DFT results

1. N on O's site near the interface of Al2O3 on GaN(0001), 4.7 Å into the amorphous Al2O3 from interface 1, the Ga face, (0001), of GaN against Al2O3, at a site bonded to 3 Al: r2SCAN meta-GGA (remark: one site in one model; the same calculation in HSE06 missed its lab check) (0/-1) charge transition level above the VBM of GaN 0.56 eV
2. V_Al near the interface of coherently strained Al0.25Ga0.75N on GaN(0001), d = 3.5 Å into Al0.25Ga0.75N from interface 2, (000-1) N-face of GaN abutting Al0.25Ga0.75N, NN: 4 N: HISS (remark: one site in one model; the same calculation in HSE06 missed its lab check) (0/-1) charge transition level above the VBM of GaN 1.63 eV, (-1/-2) charge transition level above the VBM of GaN 2.19 eV, (-2/-3) charge transition level above the VBM of GaN 2.63 eV
3. V_N near the Si3N4/GaN(1-100) interface, within a-Si3N4, 3.5 Å beyond interface 2, first shell of 3 Si: TASK (remark: one site in one model; the defect moves or rebonds away from this site; the same calculation in HSE06 missed its lab check) (+1/-1) charge transition level above the VBM of GaN 2.79 eV
4. V_O near the SiO2/GaN(1-100) interface, within a-SiO2, 4.5 Å beyond interface 1, first shell of 2 Si: HISS (remark: one site in one model; not converged with the cell's size; the same calculation in HSE06 missed its lab check) (+2/0) charge transition level above the VBM of GaN 1.23 eV
5. interstitial H near the HfO2/GaN(0001) interface, depth 2.4 Å in GaN from interface 2 (N-polar (000-1) GaN/HfO2), q = +1: bonded to 1 N, q = -1: bonded to 3 Ga: HSE06 hybrid DFT (remark: one site in one model; a metastable level; this method missed its lab check) (0/-1) charge transition level above the VBM of GaN 1.47 eV, energy from the 0/-1 defect transition level up to the GaN CBM 1.74 eV, ε(0/-1) − E_VBM, a-HfO2 2.13 eV, separation between the amorphous HfO2 conduction-band edge and the 0/-1 trap level, EC − Et 3.43 eV
6. an O vacancy near the interface of Al2SiO5 on GaN(0001), 3.3 Å into the amorphous Al2SiO5 from interface 2, the N face, (000-1), of GaN against Al2SiO5, at a site bonded to 1 Al + 1 Si: TASK (remark: one site in one model; a metastable level in HSE06; a nearby site is lower; a lower state of another sort isn't counted; the same calculation in HSE06 missed its lab check) (+1/0) charge transition level above the VBM of GaN 1.50 eV
7. interstitial H near the interface of pseudomorphic Al0.5Ga0.5N on GaN(0001), 2.7 Å into the GaN from interface 1, the Ga face, (0001), of GaN against Al0.5Ga0.5N, bonded to 1 N at charge +1, bonded to 3 Ga at charge -1: r2SCAN meta-GGA (remark: one site in one model; a metastable level in HSE06; the same calculation in HSE06 missed its lab check) (0/-1) charge transition level above the VBM of GaN 1.49 eV